Computed values

compound, case, method, remark, "E_bind (> 0 if bound) relative to interstitial F 5.8 Å into amorphous In2O3, E_F at VBM (a-In2O3) [eV]", "binding energy versus interstitial F 5.8 Å into amorphous In2O3, positive if bound, E_F at the center of the a-In2O3 band gap [eV]", "binding energy (positive if bound) relative to interstitial F 5.8 Å into the amorphous In2O3, Fermi level at the CBM of amorphous In2O3 [eV]"
an O vacancy with added F near the interface of amorphous HfO2 on amorphous In2O3, 2.4 Å into the amorphous In2O3 from interface 1, r2SCAN meta-GGA, one site in one model; a lower structure may be missing; not checked against measurements, 0.33, 1.27, 1.27